We ran DFT-PBEsol on polar orthorhombic (Pca21) Hf0.5Zr0.5O2 with Ge on 6.25% of the cation sites (clamped to the polar phase's (111) plane at +1% biaxial strain, in its own lowest orientation, one quasi-random Hf15Zr15Ge2O64 cell) (remark: not checked against measurements) and found that its energy relative to the polar Pca21 film is 0.0 meV per formula unit.

We ran DFT (LDA) on antipolar orthorhombic (Pbca) Hf0.5Zr0.5O2 with La on 6.25% of the cation sites and compensating vacancies on 1.56% of the O sites (clamped to the polar phase's (001) plane at -2% biaxial strain, in its own lowest orientation, one quasi-random Hf15Zr15La2O63 cell) (remark: not checked against measurements) and found that its energy relative to the polar Pca21 film is -38.1 meV per formula unit.